DD-PBE0 on HSE06 geometries run on cubic indium oxide, Ru(In) center, charge +1, spin 1, on the In site with 6 O at a mean 2.18 Å, about Ci symmetry, nucleus: In with 6 O at 2.12 to 2.29 Å, 3.34 Å from the atom with the most spin, mean of 2 alike (remark: the isotropic part lacks core polarization) finished: ¹¹⁵In isotropic hyperfine constant = 72.7 MHz, ¹¹⁵In dipolar hyperfine coupling T (A∥ = A_iso + 2T) = 3.13 MHz